Simulation summary

| crystal | space group | case | theory | remark | result |
|---|---|---|---|---|---|
| anatase (titanium(IV) oxide) | - | aluminum–yttrium defect pair (AlTi–YTi), most stable configuration of each charge state | DD-r2SCAN | not checked against measurements | lowest principal elastic dipole moment at charge -2 and EF = Ev (positive sign: defect expands the lattice) 13.2 eV; second-largest principal value of the elastic dipole tensor Pij at q = -2 with the Fermi level at the valence band edge (positive sign for expansion) 19.3 eV; P1 in the -2 charge state for EF = Ev (elastic dipole principal values ordered P1 ≥ P2 ≥ P3, positive for dilatation of the crystal) 20.1 eV |
| solid Pb(C9H16NS2)2 (C9H16NS2 has SMILES CCN(C(=S)[S-])C1CCCCC1) | - | molecular crystal, space group P-1, 2 formula units per primitive cell | PBE0-D4//rev-vdW-DF2 | the same calculation in rev-vdW-DF2 missed its lab check on differences between like compounds; melting and decomposition are ignored; this method overstates metal-organics' vapor pressures, on average over tenfold | log10(p_vap/Pa) at 25 °C -12.0; log10(p_vap/Pa) at 275 °C 2.2; log10(p_vap/Pa) at 325 °C 3.6; log10(p_vap/Pa) at 375 °C 4.8; sublimation point at 1 Torr 545 K |
| monoclinic hafnium(IV) oxide | - | lanthanum–tin defect pair (LaHf–SnHf), charge 0, spin 1/2, about C1 symmetry, nucleus: La with 7 O at 2.23 to 2.48 Å, part of the defect, 4.45 Å from the atom with the most spin | r2SCAN on HSE06 geometries | - | net spin within the atom's Voronoi cell 0.016 electrons |
| OH-terminated α-cristobalite SiO2(101) with 4.9 OH nm⁻² as single silanols | - | reaction O-SiHCl2* + H2O2 → O-SiHCl(OOH)* + HCl (co-reactant's ligand exchange; following O-H* + SiHCl3 → O-SiHCl2* + HCl; the grafted Si is bonded to one O of the surface), cell area 1.63 nm² | HSE06-D3(BJ)//r2SCAN+rVV10 | not checked against measurements | energy of adsorption of the unreacted species (exothermic taken as negative) -0.61 eV; overall reaction energy ΔE (isolated reactants → isolated products) -0.07 eV; ΔE from infinitely separated reactants to infinitely separated products for the best of the sites tested -0.19 eV; reaction energy from isolated reactants to adsorbed products (before desorption) -0.44 eV; gaseous product desorption energy 0.37 eV |
| gaseous Co(CO)(NO)(NCMe)⁻ | - | doublet, rearranged, anion of: (acetonitrile)(carbonyl)(nitrosyl)cobalt | ωB97X-D3(BJ) | - | ZPE 1.659 eV |
| ordered Hf0.5Zr0.5O2 | No. 7 | cobalt atom occupying a hafnium lattice site (CoHf), polar orthorhombic phase, Hf and Zr in alternate (001) planes, charge -1, spin 2, about C1 symmetry, nucleus: Hf with 7 O at 2.02 to 2.31 Å, 3.7 Å from the atom with the most spin | HSE06 | hardly checked against measurements for such a metal; the isotropic part lacks core polarization | isotropic hyperfine coupling constant of ¹⁷⁷Hf 2.13 MHz; ¹⁷⁷Hf anisotropic hyperfine parameter b (A∥ = a + 2b) 0.41 MHz |
| clean (1-102)-oriented α-Al2O3 surface | - | surface Al atom (bonded to 5 O, and to S of the adsorbate; 0.2 Å below the adsorbate-free surface's top heavy atom) beside intact adsorbed EtSH, coverage 0.82 × 10¹⁴ cm⁻² | PBEsol ΔSCF on r2SCAN+rVV10 geometries | its lab check passed, but had no case like this; at best metastable, as a reacted form is lower | aluminum 2p3/2 core-electron binding energy shift (ΔCEBE) from the same level in the substrate -0.02 eV |
| H/Si(111) (initially one H atop each surface Si) with 3.5 × 10¹⁴ cm⁻² of added HCl | - | recoil ejection of Cl from the surface, outermost Cl atom with 1 Cl-Si bond to the surface, recoil along the outward surface normal, 1.15 nm² cell, 0 K | RPBE on r2SCAN geometries | the same calculation in r2SCAN missed its lab check on differences between elements' cohesive energies | energy required to fully detach neutral Cl without re-optimisation of any atomic positions 4.07 eV |